DFT (r2SCAN) gives the Hg(Cd) defect (next to 3 S and 1 Se) in trigonal Mg₃Cd₃S₂Se₄ [P3m1] (substitution level 1/12) a substitution energy of 1.18 eV.
SOGGA predicts that the Co(Ti) defect in monoclinic titanium trisulfide [P2₁/m] (substitution level 1/8) (remark: doubtful: it includes the strain energy of another functional's geometry) has a substitution energy of 4.52 eV.
r2SCAN+rVV10 gives the Co(Ag) defect (site 2 of 2) in orthorhombic silver thiophosphate [Pmn2₁] (substitution level 1/12) a substitution energy of 0.21 eV.
MACE-MPA-0 (machine-learned potential) gives the Na(Cu) defect in B2 PdCu (substitution level 1/16) a substitution energy of 0.54 eV.
DFT (PBEsol) gives the Ge(Ga) defect (site 4 of 6) in trigonal Ga₃P₂As [P3m1] (substitution level 1/18) a substitution energy of 1.40 eV.
DFT (r2SCAN) gives the In(Sc) defect in scheelite scandium vanadate (substitution level 1/4) a substitution energy of 5.34 eV.
DFT (r2SCAN) predicts that the Co(Cu) defect (site 2 of 3) in triclinic Ag₃Cu₃P₂S₈ [P1] (substitution level 1/6) has a substitution energy of 0.36 eV.
BEEF-vdW gives a vanadium dopant on a Mo site in hexagonal W₂MoS₄Se₂ [P6̄m2] (substitution level 1/4) (remark: doubtful: it includes the strain energy of another functional's geometry) a substitution energy of 0.17 eV.